Na2Au2TeSe in Amm2, no. 38 / PBE / density: 6.829 g/cm³ / mean distance to the nearest neighbour: 2.789 Å / lattice constant a: 8.537 Å / lattice constant b: 4.656 Å / lattice constant c: 7.910 Å / mean distance from the Na site to its 2 nearest neighbours: 3.215 Å
corundum-type Ti2O3 / PBEsol / density: 4.679 g/cm³ / mean distance to the nearest neighbour: 2.000 Å / lattice constant a: 5.044 Å / lattice constant c: 13.89 Å / mean distance from the Ti site to its 6 nearest neighbours: 2.029 Å; vs experiment: density = 4.486 g/cm³ (298 K), a = 5.15 Å (rhombohedral)
4H-Cu in P63/mmc, no. 194 / PBEsol / density: 9.320 g/cm³ / mean distance to the nearest neighbour: 2.518 Å / lattice constant a: 2.523 Å / lattice constant c: 8.214 Å / mean distance from the Cu site to its 12 nearest neighbours: 2.520 Å; vs experiment: Cu (fcc, Fm-3m): density = 8.92 g/cm³ (298 K)
intermetallic CoAuSn8 in C222, no. 21 / PBEsol / density: 8.643 g/cm³ / mean distance to the nearest neighbour: 2.686 Å / mean distance from the Co site to its 8 nearest neighbours: 2.668 Å
SrTiO3 (strontium titanium oxide) in Amm2, no. 38 / PBEsol / density: 5.144 g/cm³ / mean distance to the nearest neighbour: 2.071 Å / lattice constant a: 3.893 Å / lattice constant b: 5.514 Å / lattice constant c: 5.519 Å / mean distance from the Sr site to its 12 nearest neighbours: 2.757 Å; vs experiment: SrTiO3 (Pm-3m): density = 5.13 g/cm³ (specific gravity)
Sn5C3Ge2 in P3m1 / PBEsol / density: 6.370 g/cm³ / mean distance to the nearest neighbour: 2.356 Å / lattice constant a: 3.545 Å / lattice constant c: 18.55 Å / mean distance from the Sn site to its first shell of neighbours: 2.371 Å
antifluorite K2PtCl6 / PBEsol / density: 3.524 g/cm³ / mean distance to the nearest neighbour: 2.564 Å / lattice constant a: 9.712 Å / mean distance from the K site to its 12 nearest neighbours: 3.436 Å; vs experiment: density = 3.499 g/cm³, a = 9.75 Å (cubic)
TiYAl2O6 in R32 / PBEsol / density: 4.923 g/cm³ / mean distance to the nearest neighbour: 1.921 Å / lattice constant a: 5.158 Å / lattice constant c: 12.59 Å / mean distance from the Ti site to its 3 nearest neighbours: 2.009 Å